HSE06+D3(BJ) gives an O vacancy with added 2 H near the interface of amorphous HfO2 on monolayer WSe2 (2.0 Å into the amorphous HfO2 from interface 1) (remark: one site in one model; this method missed its lab check) a transition level above valence band of monolayer WSe2 (+2/0) of 1.12 eV.

r2SCAN meta-GGA predicts that the Mo-S pair (Mo on Cu's site and S on Cu's site) in Cu (Fm-3m, #225) (108-site supercell, 4.53 Å apart, on lattice sites 4.37 Å apart, sharing 2 host neighbours) has a shortest S-Cu distance of 2.46 Å and a displacement of S off the lattice site of 0.14 Å.

RPBE//rev-vdW-DF2 predicts that the reaction Mo(PhEt)2* → Mo(cyclo[C(CHCH3)CHCHCHCHCH])(PhEt)* + H* on Mo(110) precovered with 1.1 PhEt per nm² (1.75 nm² cell, PhEt: ethylbenzene) (remark: the reactant is unbound in this method, so this means little) has an activation barrier from the adsorbed reactant of 0.31 eV.

r2SCAN on HSE06 geometries gives the (H_i + N_i) complex in m-HfO2 (charge +1, spin 1/2, about C1 symmetry, nucleus: O with 1 N at 1.35 Å and 3 Hf at 2.17 to 2.33 Å, 1.35 Å from the atom with the most spin) (remark: this charge is never the stable one) a quadrupole coupling eQVzz/h of ¹⁷O of -11.1 MHz and a net spin on the atom (in its Voronoi cell) of 0.169 electrons.

r2SCAN meta-GGA predicts that the (C_O + H_i) complex in HfZrO4 (Pc, #7) (polar orthorhombic phase, Hf and Zr in alternate (001) planes, charge -1, at a 4-fold site of O, C1 symmetry) has a bond length C-H (at the defect) of 1.097 Å and a net spin moment of 0 μB.

rev-vdW-DF2 predicts that Mo(HN(CH3)2)N adsorbed on Mo/N-terminated β-Mo2N(001) (remark: this method missed its lab check; the program warned about an electronic state) has a formation energy (against Mo(s), CH4(g), NH3(g) and H2(g)) of 1.43 eV.

DFT (PBEsol) predicts that YRu2P2 (I4/mmm, #139) (r2SCAN structure) has a product ρλ of resistivity and mean free path (constant mean free path, along a) of 19.5 ×10⁻¹⁶ Ω m², a product ρλ of resistivity and mean free path (constant mean free path, along c) of 11.4 ×10⁻¹⁶ Ω m² and a product ρλ of resistivity and mean free path (constant mean free path, from the conductivity's mean over directions) of 15.8 ×10⁻¹⁶ Ω m².

HSE06 on r2SCAN+rVV10 geometries gives polar o-HfO2 with 6.25% of the cations replaced by Ti ((001) film at -2% biaxial strain, one quasi-random Hf30Ti2O64 cell, uniform polarization reversal with oxygen crossing the cation planes, through Pbcm) (remark: not checked against measurements) a switching barrier of 149.3 meV per formula unit.